crystal  symmetry  theory  cell volume per atom [Å^3/atom]
Mg2C  Fm-3m, no. 225  DFT-HSE06  13.2